DFT results

At the DFT-HSE06 level, tetragonal strontium iridium aluminum silicide Sr2Ir2AlSi (P4mm, no. 99) (-1.5% biaxial strain in the (001) plane) shows a computed band gap Eg of 0.00 eV.
At the DFT-HSE06 level, trigonal C5GeSi5Sn (P3m1, no. 156) (-0.8% biaxial strain in the (0001) plane) shows a computed band gap Eg of 0.00 eV.
At the DD-r2SCANH level, monoclinic barium strontium magnesium sulfide Ba2SrMgS4 (P2/m, no. 10) shows a computed band gap Eg of 3.69 eV.
At the DFT-PBEsol level, rhombohedral indium gold antimonide InAu2Sb (R-3m, no. 166) (+2.4% uniaxial strain along [1-100], other dimensions held) shows a computed band gap Eg of 0.00 eV.
At the DFT-PBEsol level, orthorhombic ordered Hf2Te0.5S0.5 (Amm2, no. 38) shows a computed band gap Eg of 0.00 eV.
At the DFT-HSE06 level, tetragonal intermetallic AgZrPd2 (P4/mmm, no. 123) (on the lattice of MgZrPd2) shows a computed band gap Eg of 0.00 eV.
At the DFT (LDA) level, cubic intermetallic In3Li (Pm-3m, no. 221) (on the lattice of In3Ga) shows a computed band gap Eg of 0.00 eV.
According to DFT-HSE06, orthorhombic Mg2O5Te (Cmcm, no. 63) has a computed band gap Eg of 4.31 eV.
At the M06-SX level, monoclinic AlB3P4 (Cm, no. 8) (+0.8% biaxial strain in the (010) plane) shows a computed band gap Eg of 1.09 eV.
According to DFT-HSE06, tetragonal barium silver telluride BaAg2Te2 (I4/mmm, no. 139) has a computed band gap Eg of 1.47 eV.
At the DFT-r2SCAN level, tetragonal intermetallic Co4PtAl5 (P4/mmm, no. 123) (+3.38% shear strain between [110] and [001]) shows a computed band gap Eg of 0.00 eV.
At the DFT-HSE06 level, monoclinic ordered AgAlSe0.5S1.5 (C2, no. 5) shows a computed band gap Eg of 2.95 eV.